crystal & space group & case & method & result \\
\hline
rhombohedral BaSc2SnO6 & R32, rhombohedral & - & PBE & average volume per atom 13.9 Å³ per atom \\
cubic Li2AuGe & F-43m, cubic & uniaxially strained by +0.8% along [001] & PBEsol & density ρ 8.104 g/cm³; mean NN distance 2.662 angstrom; shortest Au–neighbor distance in the first coordination shell 2.662 angstrom; distance from gold to the furthest atom in its first coordination sphere 2.662 angstrom; mean strain normal to the load axis -0.333 % \\
WMoAl10 & P312 & +2% biaxial strain in the (0001) plane & PET-OMAD-S (machine-learned potential) & average volume per atom 15.6 Å³ per atom \\
tetragonal Cd4SnSiO8 & I-4, tetragonal & uniaxially strained by -0.75% along [001] & PBE & strain energy 0.150 meV/atom; uniaxial normal stress (compression negative) -0.415 GPa \\
monoclinic Ag2CuO3 & C2/c, monoclinic & uniaxially strained by +1.5% along [100] & MACE-MPA-0 (machine-learned potential) & strain energy 0.552 meV/atom; uniaxial normal stress (compression negative) 0.877 GPa \\
monoclinic Ge3SiO8 & P2, monoclinic & uniaxially strained by +3% along [100] & HSE06@PBE & calculated Eg (direct) 3.824 eV \\
TaW4Ru3 & Cmmm & on the lattice of TaW4Mo3 & PBE & average DOS within approximately ±0.2 eV of the Fermi level 1.272 states/eV per atom \\
trigonal Cd2Zn6S5Se3 & P3m1, trigonal & under biaxial strain of +1.5% in the (11-20) plane, other dimensions fixed & PBE & electron band mass 0.12 m₀ \\